First-principles data

[SevenNet-0 (machine-learned potential)] AlB2P3 (P3m1): volume per atom = 14.3 A^3/atom